First-principles data

crystal, symmetry, case, method, remark, surface formation energy [J m-2]
GaInAsSb (11-20), R3m, 6.6 Å film, DFT (PBE), -, 0.5
GdScSi2, Amm2, "(010) surface, 8.3 Å film", PET-OMat-S (machine-learned potential), -, 1.3
Ni2WTi (110), P4/mmm, 7.5 Å film, SevenNet-l3i5 (machine-learned potential), -, 1.9
Al3CuTi (11-20), P3m1, 8.3 Å film, DFT (PBE), doubtful: it includes the strain energy of another functional's geometry, 1.2
Al4ZnNi (100), I422, 12.1 Å film, r2SCAN meta-GGA, -, 1.2
ZnMg3O4 (11-20), R-3m, 7.6 Å film, PBE+D3(BJ), doubtful: it includes the strain energy of another functional's geometry, 2.7
NbLiS3 (11-20), R3c, 6.3 Å film, DFT (PBE), -, 0.2
AlCoFe2 (110), P4/mmm, 3.8 Å film, MACE-MPA-0 (machine-learned potential), -, 1.9
titanium orthosilicate (TiSiO4), Pmc21, "(010) face, 15.3 Å film", DFT (PBEsol), -, 1.3
HT-clinoenstatite magnesium metasilicate (001), -, 7.4 Å film, r²SCAN+rVV10, doubtful: it includes the strain energy of another functional's geometry, 1.6
VSe, P63/mmc, "(11-20) surface, 5.5 Å film", DFT (PBEsol), not the ground state, 0.8
AlGa4P5 (100), I-4m2, 7.7 Å film, r2SCAN meta-GGA, doubtful: it includes the strain energy of another functional's geometry, 0.9